We ran DFT (PBEsol) on a single B adatom on Ru(10-10) (remark: the same calculation in r2SCAN+rVV10 missed its lab check on barriers) and found that its E_a for hopping along the fast-diffusion direction is 0.817 eV and its activation energy for surface diffusion by hopping, second-lowest-barrier direction is 1.134 eV. When 4-atom platinum cluster on the (111) surface of rhodium (lowest form found, unreacted with the surface) is calculated with r²SCAN+rVV10 (remark: this method missed its lab check; a larger cell may hold a lower, longer shape; the program warned about an electronic state; the slab's magnetism may be an artefact), the island binding energy per atom with respect to well-separated adatoms (> 0 if bound) is 0.46 eV, the ΔE for detaching one adatom to infinite separation on the surface is 0.48 eV, the energy per atom relative to the bulk metal is 0.70 eV, the E_b/n relative to isolated gas-phase atoms (positive = bound) is 5.41 eV and the reaction energy for dissociation into adsorbed fragments of 2 and 2 atoms is 0.99 eV. We ran RPBE on Ti replacing Cu at the Σ5 [001](310) symmetrical tilt boundary of fcc Cu (one Ti atom per 0.20 nm² of boundary, pulled along its normal at 0 K with the lateral lattice held, 40-site bicrystal 3.6 Å across at its narrowest with boundaries 12 Å apart, strain counted from the clean bicrystal's length, tension positive) and found that its normal stress σ_n (ε = 18%) is 15.6 GPa, its normal stress σ_n (ε = 21%) is 16.5 GPa and its normal stress σ_n (ε = 21.75%) is 16.7 GPa. We ran HSE06 on r²SCAN+rVV10 geometries on α-PbO₂-type TiO₂ with 1 Lu and 1 Ta both substituting for Ti per 16 formula units (lowest arrangement found, stress-free) (remark: the same calculation in r2SCAN+rVV10 missed its lab check; the rutile cell can't hold a distortion that may lower it; these methods wrongly put other TiO2 phases below rutile; the α-PbO2-type cell's phonons weren't tested) and found that its total energy with respect to the rutile phase is -25.6 meV per formula unit. When H₂ on the methylcyclopentadienyl-modified Ir(211) slab (initial MeCp surface density 2.2 per nm²) (1.82 nm² cell) is calculated with rev-vdW-DF2 (remark: this method missed its lab check on clean surfaces; it may split as it lands), the adsorbate binding energy (negative = attractive) is -0.12 eV. We ran G0W0@ωB97X-D3(BJ)//ωB97X-D3(BJ) on gaseous Ir(PF3)3 (name: tris(trifluorophosphine)iridium) (remark: not checked against measurements) and found that its E_B of occupied level 7 (numbered from the HOMO, degenerate levels grouped) is 11.2 eV, its E_B of occupied level 8 (numbered from the HOMO, degenerate levels grouped) is 13.1 eV, its E_B of occupied level 9 (numbered from the HOMO, degenerate levels grouped) is 14.2 eV, its E_B of occupied level 10 (numbered from the HOMO, degenerate levels grouped) is 14.5 eV, its E_B of occupied level 11 (numbered from the HOMO, degenerate levels grouped) is 15.2 eV and its E_B of occupied level 12 (numbered from the HOMO, degenerate levels grouped) is 16.0 eV. We ran LAK on r²SCAN geometries on an O atom (bonded to 4 Zn at 1.95 to 2.05 Å) in non-crystalline In-Zn oxide of metal composition In:Zn = 1:5 (defect-free, quenched sample 5) (remark: such values missed their lab check; a learned potential made the glass) and found that its ¹⁷O quadrupolar coupling constant C_Q is -1.91 MHz. When Ti on Hf's site next to interstitial O in monoclinic HfO2 (P21/c) (charge +1, spin 1/2, about C1 symmetry, nucleus: O with 1 O at 1.36 Å, 1 Ti at 2.10 Å and 2 Hf at 2.35 to 2.37 Å, 1.36 Å from the atom with the most spin) is calculated with DD-PBE0 on HSE06 geometries, the isotropic hyperfine parameter a for ¹⁷O is -21.7 MHz, the electron–nuclear dipolar coupling constant T for ¹⁷O (A∥ = A_iso + 2T) is -39.0 MHz, the e²qQ/h for ¹⁷O is -15.0 MHz and the net unpaired spin inside the atomic Voronoi polyhedron is 0.200 electrons. When Zn substituting for Ta in amorphous Ta₅₀N₃₂O₁₈ (mean over sites) is calculated with r2SCAN meta-GGA (remark: a learned potential made the glass), the Bader charge of Zn is 0.32 e, the Bader atomic volume of Zn is 12.2 Å³, the local magnetic moment of Zn is 0 μ_B and the nearest-neighbor distance of Zn is 2.06 Å. We ran ωB97M-V//ωB97X-D3(BJ) on the oxidative addition Ir(acac)(CO)₂ (g) + GeH₄ (g) → IrH(GeH₃)(acac)(CO)₂ (g) (acac: acetylacetonate) and found that its transmission coefficient κ (Eckart tunneling, highest TS, 100 °C) is 1, its transmission coefficient κ (Eckart tunneling, highest TS, 200 °C) is 1, its transmission coefficient κ (Eckart tunneling, highest TS, 300 °C) is 1 and its transmission coefficient κ (Eckart tunneling, highest TS, 400 °C) is 1. When silver at a substitutional site (Ag_C) in C (Fd-3m, no. 227) (charge -2, spin 1/2, about Cs symmetry, nucleus: C with 3 C at 1.48 to 1.49 Å and 1 Ag at 1.91 Å, with the most spin) is calculated with PBEsol on HSE06 geometries, the ¹³C Fermi contact term a is 37.2 MHz, the anisotropic ¹³C HFC A_aniso (A∥ = A_iso + 2A_aniso) is 36.5 MHz and the net unpaired spin inside the atomic Voronoi polyhedron is 0.291 electrons. We ran r2SCAN meta-GGA on a Ga atom (bonded to 4 O; 3.99 Å from the defect) at interstitial H (charge -1; as H on metal; nearest metals Ga at 1.7 Å, In at 1.9 Å, In at 2.9 Å, In at 3.2 Å and Ga at 3.6 Å) in amorphous In-Ga oxide (In:Ga = 2:1) (remark: such values missed their lab check; a learned potential made the glass; usually not the lowest form at this charge) and found that its ⁷¹Ga quadrupole coupling C_Q (eQV_zz/h) is 13.2 MHz and its EFG asymmetry parameter η is 0.64. We ran r²SCAN+rVV10 on a free-standing (100) film of 6 cation layers cut from cubic (fluorite, Fm-3m) CeO2 (with 1 HCl taken up on each face per 29 Å² cell) (remark: not checked against measurements) and found that its mean metal–ligand bond length of surface OH species attached to 2 metal centres is 2.30 Å and its avg. OH Bader charge (at the surface, bound to 2 cations) is -0.62 e. When thermal ALD of CoSi on Co/Si-terminated CoSi(100) from Co(iPr-amd)2, then Si2Cl6, then H2 (doses: 10 Pa for 2 s then 100 Pa for 10 s then 100 Pa for 10 s, with 5 s purges, iPr-amd: N,N'-diisopropylacetamidinate) is calculated with a mean-field microkinetic model on rev-vdW-DF2 (worse than guessing on published processes) (remark: this model missed its lab check; growth from the precursor alone may be false; the precursor already loosens a ligand as it lands; the model has no sink for the precursor's carbon, so any that stays limits growth; unlimited, CVD-like growth from an endless supply of gas, off the film's composition, with solid C favoured), the net number of Co atoms deposited per unit area per cycle at 100 °C is 0.52 atoms/nm² and the net number of Si atoms deposited per unit area per cycle at 100 °C is 0.0074 atoms/nm². When In migration by the vacancy mechanism in V2AlC (P63/mmc) (on Al's site, paired with a vacancy of Al) is calculated with RPBE on r²SCAN geometries (remark: the same calculation in r2SCAN missed its lab check), the extrinsic diffusion activation energy (fixed vacancy concentration) is 0.56 eV. When Fe on Ga's site next to a vacancy of N in wurtzite GaN (P63mc) (in its lowest form at each charge) is calculated with r2SCAN meta-GGA (remark: not checked against measurements), the ε(-1/0) − E_v is 1.73 eV, the pressure coefficient of the (0/-1) transition level relative to the valence band maximum is -14 meV/GPa and the pressure dependence of the (0/-1) level depth below E_C, d(E_C − E_T)/dP is 50 meV/GPa. We ran RPBE at r²SCAN's lattice on B on Be's site next to F on O's site in wurtzite BeO (P63mc) (charge -2, C1 symmetry) and found that its d(B–O) at the defect (104-atom host supercell, 1 k-point) is 1.472 Å and its shortest defect bond length d_F-Be from a single-k-point calculation in the 104-site supercell is 1.503 Å. When the reaction Si-O-H* + InMe3 → Si-O-InMe2* + CH4 (next cycle's ligand exchange; following O-H* + SiCl4 → O-SiCl3* + HCl and then O-SiCl3* + H2O → O-SiCl2(OH)* + HCl and then O-SiCl2(OH)* + H2O → O-SiCl(OH)2* + HCl and then O-SiCl(OH)2* + H2O → O-Si(OH)3* + HCl; the grafted Si is bonded to one O of the surface) on α-cristobalite SiO₂(101) at a hydroxyl coverage of 4.9 nm⁻² (one OH per silanol Si) (1.63 nm² cell) is calculated with HSE06-D3(BJ)//r²SCAN+rVV10, the slab LUMO energy relative to vacuum after the reaction step (any gaseous product removed) is -1.54 eV. When the gas-phase abstraction SnCl2 + SiCl3 → SnCl + SiCl4 is calculated with PW6B95-D3(BJ)//ωB97X-D3(BJ), the ΔH_r(T = 298 K) is -47.4 kJ/mol. We ran r2SCAN meta-GGA on ordered Ta-for-W substitution (1 per 16 W sites) in W (Im-3m, no. 229) (neutral W15Ta cell of symmetry Pm-3m, in tension along [100], other stresses relaxed) and found that its dilatation at 1% applied strain in tension is 0.5 %, its dilatation at 2.5% applied strain in tension is 1.2 %, its dilatation at 5% applied strain in tension is 2.2 %, its dilatation at 7.5% applied strain in tension is 3.3 %, its dilatation at 10% applied strain in tension is 4.1 % and its dilatation at 12.5% applied strain in tension is 4.8 %. When the product complex of the gas-phase protolysis TaCp(CO)4 + PH3 → Ta(PH2)(CO)4 + CpH (singlet) is calculated with PBE0-D3(BJ)//ωB97X-D3(BJ) (remark: not checked against measurements), the relative enthalpy ΔH at 298 K (isolated reactants taken as zero) is 80.9 kJ/mol. We ran HSE06 on r²SCAN geometries on an O atom (bonded to 1 In and 3 Zn; 3.12 Å from the defect) at an O vacancy holding one H (charge +1; as H on metal; the missing O was bonded to 5 Zn; nearest metals Zn at 1.9 Å, Zn at 2.0 Å, Zn at 2.1 Å, Zn at 2.4 Å and Zn at 2.5 Å) in amorphous In-Zn oxide (In:Zn = 1:2) (remark: such values missed their lab check; a learned potential made the glass) and found that its ¹⁷O quadrupolar coupling constant C_Q is 3.17 MHz. We ran r²SCAN+rVV10 on O₃ adsorbed on hydroxylated α-Al₂O₃(0001), with 5.1 terminal OH and 5.1 bridging OH per nm² (coverage 0.73 per nm², intact) (remark: not checked against measurements; a bond of the surface opens) and found that its electronic adsorption energy ΔE_ads, exothermic negative is -0.49 eV. When aqueous [La(SO4)(H2O)8]⁺ (capped square antiprismatic, singlet, ligand bound by 1 sulfuryl O; ligand, in any protonation state: sulfate) is calculated with ωB97M-V/SMD//B3LYP-D4 with no outer waters, the IAO-derived charge on the lanthanum atom is 1.70 e, the q_IAO(SO₄ ligand) is -1.59 e, the mean net charge per inner-sphere water molecule in the intrinsic atomic orbital basis is 0.11 e and the partial charge on the most positive H atom from intrinsic atomic orbital analysis is 0.426 e.